Task: estimate the PET-OMat-S+D3(BJ) (machine-learned potential) result for NaH2N [P-421m, No. 113] (-0.5% biaxial strain in the (001) plane).
Answer: ΔE vs. the undeformed cell 0.100 meV/atom and mean biaxial stress (tension positive) -0.343 GPa

Q: What does GGA-PBEsol give for BaAg2SiSe4 [I222, No. 23] (remark: doubtful: the gap is so narrow that the bands may be inverted)?
A: The effective mass of electrons is 0.20 m_0.

Task: estimate the GGA-PBEsol result for V2Zn2C [R-3m, No. 166].
Answer: elastic constant C33 235.0 GPa, elastic constant C44 32.85 GPa, orientationally averaged unscreened plasma frequency 3.017 eV, in-plane Drude plasma frequency 3.071 eV, c-axis Drude plasma frequency 2.906 eV and direction-averaged resistivity scaling figure of merit (ρ0λ) 15.13 10⁻¹⁶ Ω m²

Task: estimate the MACE-MPA-0+D3(BJ) (machine-learned potential) result for MgCdZn2SeS3 [Cm, No. 8].
Answer: isotropic shear modulus μ (Hill approximation) 22.01 GPa, Young's modulus (Voigt–Reuss–Hill average) 59.34 GPa, highest Γ-point phonon frequency of the simulation cell 352.2 cm⁻¹, E_mix (ref. MgCdZn2Se4 and MgCdZn2S4, both I-42m) 5.450 meV/atom, Hill-averaged Poisson ratio 0.348 and longitudinal wave speed cL in a polycrystal 4.793 km s⁻¹

Q: What does HSE give for LiZrSe2 [P-3m1, No. 164]?
A: The mean density of states in a window of roughly ±0.2 eV centred on EF is 0.351 states/eV per atom and the average band velocity magnitude at EF is 5.966 10⁵ m/s.

Task: estimate the GGA-PBEsol result for Cs3KH4O4 [P1, No. 1].
Answer: ΔHf -1.35 eV atom⁻¹

Task: estimate the GGA-PBEsol result for Sn2Ge3S2Se3 [R3m] (-2.25% uniaxial strain along [0001]) (remark: doubtful: it relaxed to a cell whose proportions differ from the given one's by over 8%; without LO-TO splitting).
Answer: highest Γ-point phonon frequency 238 cm⁻¹

Task: estimate the OFR2 result for Ca2Ir2GaSi [P4mm, No. 99].
Answer: computed energy gap 0.00 eV

Task: estimate the HSE06+D3(BJ) result for PtSSe [C2/m, No. 12] (+1.2% biaxial strain in the (100) plane).
Answer: lowest q = 0 optical phonon frequency ν_opt (minus sign if imaginary) 104.1 cm⁻¹

Task: estimate the r2SCAN+SOC result for TaVCu6Zn4 [I4/mmm] (at 5 GPa).
Answer: mean density of states in a window of roughly ±0.4 eV centred on EF 0.461 states/eV per atom

Task: estimate the r²SCAN result for SrCaSe6 [P-4, No. 81] (on the lattice of SrCaS6).
Answer: lowest q = 0 optical phonon frequency ν_opt (minus sign if imaginary) 76.08 cm⁻¹, ε∞ (isotropic average) 10.41 and static refractive index n(0) averaged over directions 3.226

Q: What does r²SCAN give for nickel titanium [P4/nmm, No. 129] (remark: without LO-TO splitting)?
A: The highest Γ-point phonon frequency is 259 cm⁻¹.

Task: estimate the PET-OMAD-S (machine-learned potential) result for In2BP3 [I-4m2, No. 119] (+1.5% uniaxial strain along [001]).
Answer: volume per atom 20.1 A^3/atom

Task: estimate the GGA-PBEsol result for Ta2RuAl3 [P63/mmc, No. 194].
Answer: room-temperature resistivity 50.7 μΩ-cm

Task: estimate the GGA-PBEsol result for Cd2SnO4 [Pbam] (+2.4% biaxial strain in the (100) plane, other dimensions held).
Answer: lowest q = 0 optical phonon frequency ν_opt (minus sign if imaginary) 63.12 cm⁻¹

Q: What does HSEsol give for BaAlIn3 [I4mm, No. 107] (on the lattice of BaMgIn3)?
A: The mean density of states in a window of roughly ±0.2 eV centred on EF is 0.282 states/eV per atom.

When AlAsO4 (P3121) is measured, the formation enthalpy is -1431.1 kJ/mol (298.15 K).
Task: estimate the SevenNet-0 (machine-learned potential) result for aluminium arsenate [I-4, No. 82].
Answer: ΔHf -2.02 eV atom⁻¹

Task: estimate the r2SCAN+SOC result for MgLaAg2 [R-3m, No. 166].
Answer: mean density of states in a window of roughly ±0.2 eV centred on EF 0.769 states/eV per atom and average band velocity magnitude at EF 4.642 10⁵ m/s

Q: What does GGA-PBEsol give for BaCaPI [R3m]?
A: The ΔHf is -1.50 eV atom⁻¹.

Task: estimate the HSE result for Rb2NaLiS2 [P-4m2, No. 115] (on the lattice of K2NaLiS2).
Answer: computed energy gap 4.12 eV

Task: estimate the rVV10 result for PtGeS2Se [C2/m, No. 12].
Answer: effective mass of electrons 0.41 m_0

Task: estimate the AM05 result for MoPt3 [I4/mmm, No. 139].
Answer: ΔHf -0.30 eV atom⁻¹

Q: What does r2SCAN+SOC give for ZrTa2C [Cmmm]?
A: The mean density of states in a window of roughly ±0.2 eV centred on EF is 0.538 states/eV per atom and the average band velocity magnitude at EF is 3.840 10⁵ m/s.

Q: What does r2SCAN+rVV10 give for Mg2Hg2ZnS5 [R3m, No. 160] (-0.75% biaxial strain in the (11-20) plane)?
A: The volume per atom is 22.9 A^3/atom.

Q: What does PET-OMat-S (machine-learned potential) give for CaScAg2Pb2 [P-3m1, No. 164]?
A: The volume per atom is 24.9 A^3/atom.

Q: What does LDA give for titanium(II) selenide [P63/mmc, No. 194] (+1% uniaxial strain along [0001]) (remark: without LO-TO splitting)?
A: The highest Γ-point phonon frequency is 271 cm⁻¹.

Task: estimate the r²SCAN result for Ge3Si2C [I-4m2] (+1% biaxial strain in the (001) plane, other dimensions held).
Answer: mean density of states in a window of roughly ±0.2 eV centred on EF 0.024 states/eV per atom, ΔE vs. the undeformed cell 2.474 meV/atom and mean biaxial stress (tension positive) 2.248 GPa

Task: estimate the GGA-PBEsol result for ZrV5C6 [P4/mmm, No. 123] (on the lattice of ZrTi5C6).
Answer: average nearest-neighbor distance ⟨dNN⟩ 2.082 Å and V-site bond length averaged over the 6 nearest neighbours 2.172 Å

Q: What does MS-B86bl give for CaAuAs [P63mc, No. 186] (remark: doubtful)?
A: The computed energy gap is 0.00 eV.

Task: estimate the r2SCANh result for delafossite CuInO2 [R-3m].
Answer: computed energy gap 1.42 eV

Q: What does GGA-PBEsol give for Zn3Al [Cmmm] (remark: without LO-TO splitting)?
A: The highest Γ-point phonon frequency is 276 cm⁻¹.

Q: What does SG4 give for Cs2Na2OAt2 [I4/mmm, No. 139] (remark: doubtful)?
A: The ε∞ (isotropic average) is 3.720 and the static refractive index n(0) averaged over directions is 1.929.